First-principles data

[r2SCAN+rVV10] amorphous InGaZnO4 slab with an areal density of 6.9 OH per nm², etch step *Ga + *OH + HF(g) → *Ga-F + H2O(g) (HF turning OH into H2O, with its F going to Ga), 1.16 nm² supercell (remark: one patch of a glass that a learned potential made; the surface is metastable, as it has a lower form): interatomic Ga-F distance in the activated complex (bond made by the reaction) = 2.79 Å, interatomic O-H distance in the activated complex (bond made by the reaction) = 1.01 Å, fluorine-hydrogen distance in the transition-state geometry, for the bond that breaks = 1.56 Å, oxygen-gallium distance in the transition-state geometry, for the bond that breaks = 1.90 Å, lower bound on ν‡, the imaginary frequency at the saddle point = 80 1/cm
[r2SCAN (VASP)] GaAs (space group F-43m, cubic), C_As at the ESF on the (111) plane, charge state -1 (remark: not checked against measurements; uncertain by about 0.005 eV from the potential step across the fault): dopant segregation energy at the site closest to the fault plane, taken from the side of the polar fault with the lower dopant energy, negative values meaning segregation is favored = 0.025 eV, dopant segregation energy at the most favorable site near the fault, taken from the side of the polar fault with the lower dopant energy, negative values meaning segregation is favored = 0.019 eV
[GGA-PBEsol] polar orthorhombic (Pca21) HfO2 with Sr on 6.25% of the cation sites and compensating vacancies on 3.12% of the O sites, film orientation (001), biaxial strain 0%, alloy model: one Hf30Sr2O62 SQS, domain state: single, tensor axes: 1 = long axis, 3 = P direction from the fluorite reference (remark: not checked against measurements): elastic modulus C44 = 85 GPa, elastic modulus C55 = 76 GPa, elastic modulus C66 = 105 GPa
[PBEsol on HSE06 geometries] monoclinic HfO2 (space group P21/c), vacancy of O next to interstitial H, charge -2, spin 1/2, on the O site with 4 Hf at a mean 2.20 Å, about C1 symmetry: spin population summed over all H atoms = 0.01 electrons, spin population summed over all Hf atoms = 0.68 electrons, spin population summed over all O atoms = 0.31 electrons
[r2SCAN+rVV10] antipolar orthorhombic (Pbca) HfO2 with Ta on 6.25% of the cation sites and N on 3.12% of the anion sites, stress-free, one quasi-random Hf30Ta2O62N2 cell: effective coordination number of tantalum = 6.8, average bond length of Ta = 2.066 Å, effective coordination number of hafnium = 6.9, average bond length of Hf = 2.135 Å, effective coordination number of nitrogen = 3.8, average bond length of N = 2.103 Å
[r2SCAN+rVV10] amorphous WO3 with 4.1 OH per nm² (a model of tungsten's native oxide), reaction O-H* + RuCp2 → O-Ru(C5H5)* + CpH (RuCp2 = bis(cyclopentadienyl)ruthenium), 1.46 nm² cell (remark: this method missed its lab check on barriers; an approximate top, which may be no true saddle; one patch of a glass that a learned potential made): activation barrier relative to the adsorbed state = 1.15 eV, ΔE‡ relative to the separated reactants = 0.15 eV
[HSE06 on r2SCAN geometries] amorphous In-Ga-Zn oxide (In:Ga:Zn = 4:1:1), In atom (bonded to 6 O; 2.87 Å from the defect) at interstitial H (charge +1; as a hydroxyl; nearest metals In at 2.7 Å, Ga at 2.7 Å, In at 2.7 Å, In at 2.8 Å and In at 2.9 Å) (remark: such values missed their lab check, which had only other elements; a learned potential made the glass): ¹¹⁵In nuclear quadrupole coupling constant (C_Q) = 172 MHz
[HSE06 ΔSCF on r2SCAN geometries] amorphous In-Ga-Zn oxide (In:Ga:Zn = 10:1:1), In atom (neighbours O at 2.12, 2.14, 2.16, 2.18 and 2.63 Å; H at 1.92 Å; nearest metal Ga at 3.11 Å; 1.92 Å from the defect) at interstitial H (charge -1; as H on metal; nearest metals In at 1.9 Å, In at 2.0 Å, Ga at 2.8 Å, Ga at 3.0 Å and In at 3.1 Å) (remark: not checked against measurements; a learned potential made the glass; usually not the lowest form at this charge; without the cell's charged background, about 0.2 eV higher per unit of positive charge): In 3d core-level binding energy shift relative to the In average in the defect-free film = 0.10 eV